At the PBE level, F1 Ga1 Mn1 O5 Sr2 [Pmmm] (remark: not the ground state; doubtful: it includes the strain energy of another functional's geometry) shows a formation energy of -2.36 eV/atom.

According to PBE, Ga1 O3 Sc1 [R3c] has a lattice constant a of 5.229 Å, a lattice constant c of 13.96 Å, a density of 4.902 g/cm³ and a mean distance to the nearest neighbour of 1.980 Å.

At the HSE06@PBE level, Ge2 O6 Sn1 Zr1 [R3m] (under 6 GPa) shows a theoretical band gap of 3.81 eV.

According to PBE+D3(BJ), Cd2AsBr [P3m1] (remark: doubtful: the cell is unstable against strain in DFT) has an elastic constant C11 of 40.53 GPa, an elastic constant C12 of 53.51 GPa, an elastic constant C13 of 13.47 GPa, an elastic constant C33 of 35.98 GPa and an elastic constant C44 of 3.54 GPa.

At the r²SCAN level, Cd1 Se1 Te2 Zn2 [Cm] shows a lattice constant a of 14.33 Å, a lattice constant b of 4.303 Å, a lattice constant c of 6.112 Å, a density of 5.606 g/cm³, a mean distance to the nearest neighbour of 2.563 Å and a β of the conventional cell of 114.8 °.

At the PBEsol level, Mn2Ni4InGa [R-3m] (-3.6% uniaxial strain along [1-100]) shows a density of states within about 0.2 eV of the Fermi level of 0.642 states/eV per atom, a spin polarisation near the Fermi level of -28.11 %, a largest spin moment on one atom of 3.338 μB, an energy relative to the unstrained cell of 6.569 meV/atom and a uniaxial stress, positive in tension of -4.609 GPa.

At the RPBE+U level, ordered Hf0.5Ti0.5O2 [R-3m] shows a volume of 10.6 Å³/atom.

At the PBEsol level, NbC [P-6m2] (on the lattice of NbN) shows an elastic constant C13 of 188.1 GPa, an elastic constant C33 of 841.6 GPa and an elastic constant C44 of 66.57 GPa.